Simulation summary

tetragonal PtS (space group P42/mmc) by PET-OMAD-S (machine-learned potential) → ΔEf -0.47 eV per atom [lab value: formation enthalpy -81.6 kJ/mol (cooperite)]
orthorhombic InZrF5 (space group Imm2) by r2SCAN meta-GGA → low-frequency dielectric constant 11.8
SrIn2O4 (space group Pnma), -1% biaxial strain in the (010) plane by DFT (PBEsol) → min. optical phonon freq. at Γ (imag. as negative) 70.53 cm⁻¹, average ε∞ 4.668, directionally averaged long-wavelength refractive index 2.160
ZnMoO4 (space group P2/c) by HSE06+BSE → n(589 nm) with excitonic effects 2.482
orthorhombic TiVIr2O8 (space group Immm) by SevenNet-0 (machine-learned potential) → Hill shear modulus 67.82 GPa, VRH-averaged elastic modulus E 185.1 GPa, Poisson's ratio (Hill) 0.364, vL (polycrystal) 6.378 km/s, speed of sound (shear waves, polycrystal) 2.947 km/s, ΘD (elastic) 446.7 K
SnZrCl6 (space group R-3), +0.8% uniaxial strain along [0001] by HSE06 hybrid DFT → theoretical smallest direct gap 3.376 eV, strain-induced change in total energy 0.112 meV atom⁻¹, uniaxial stress σ (positive in tension) 0.148 GPa
Cu2O (space group Pn-3m), +3% biaxial strain in the (111) plane, other dimensions held by HSE06 hybrid DFT → theoretical smallest direct gap 1.868 eV [lab value: unstrained Cu2O (Pn-3m): band gap 2.17 eV (0 K, direct)]
orthorhombic Hf3CO2 (space group Immm), (001) plane strained biaxially by +1% by CHGNet 0.3.0 (machine-learned potential) (remark: without LO-TO splitting) → ω_max(Γ) 598 cm⁻¹
monoclinic CsRbIn2O2 (space group Cm) by DFT (PBEsol) (remark: without LO-TO splitting) → ω_max(Γ) 382 cm⁻¹
CuInGeTe3Se (space group P1) by SCAN+rVV10 (remark: doubtful: it includes the strain energy of another functional's geometry) → ΔEf -0.21 eV per atom
monoclinic CaMnBr4Cl2 (space group C2) by rVV10 (remark: doubtful) → hole eff. mass (directional harmonic avg.) 0.943 m₀
rhombohedral SrMgCdAs2O8 (space group R3) by r2SCAN+D3(BJ) (remark: doubtful) → hole eff. mass (directional harmonic avg.) 3.919 m₀
triclinic W4Mo (space group P-1) by DFT (PBEsol) → theoretical bandgap energy 0.00 eV
TiHfCr4 (space group F-43m) by DFT (PBEsol) → Poisson's ratio (Hill) 0.344, vL (polycrystal) 5.912 km/s, speed of sound (shear waves, polycrystal) 2.886 km/s, ΘD (elastic) 403.8 K
tetragonal NbRuNiAl (space group I-4m2), pressurized to 4 GPa by HSE03+SOC → electronic density of states near the Fermi level (within about 0.2 eV) 0.193 states/eV per atom, Fermi velocity averaged over the Fermi surface 2.682 10⁵ m/s
C54 TiSi2 (space group Fddd), +0.8% biaxial strain in the (100) plane by optB88-vdW → electronic density of states near the Fermi level (within about 0.2 eV) 0.382 states/eV per atom